Computed values

* interstitial H near the interface of HfO2/SiO2 on Si0.75Ge0.25(001) strained to Si, 0.5 Å into the Si0.75Ge0.25 from interface 4, the lower (001) face of Si0.75Ge0.25 against SiO2, bonded to 1 Si at charge +1, bonded to 1 Si at charge -1: TASK (remark: one site in one model; shallow levels aren't counted) stable charge with the Fermi level at the VBM of Si0.75Ge0.25 1 e, stable charge with the Fermi level at the CBM of Si0.75Ge0.25 -1 e
* interstitial H near the interface of SiO2 on Si0.75Ge0.25(001) strained to Si, site in a-SiO2 at 2.0 Å from interface no. 2, bound to 1 O in the +1 state and to 1 H in the -1 state: HISS (remark: one site in one model; shallow levels aren't counted; the defect moves or rebonds away from this site; its depth differs with its charge) stable charge with the Fermi level at the VBM of Si0.75Ge0.25 1 e, stable charge with the Fermi level at the CBM of Si0.75Ge0.25 -1 e
* interstitial H near the interface of pseudomorphic Si0.75Ge0.25 on Si(001), 8.3 Å into the Si0.75Ge0.25 from interface 1, bonded to 2 Si at charge +1, bonded to 1 Si at charge -1: DFT-r2SCAN (remark: one site in one model; shallow levels aren't counted) stable charge with the Fermi level at the VBM of Si0.75Ge0.25 1 e, stable charge with the Fermi level at the CBM of Si0.75Ge0.25 -1 e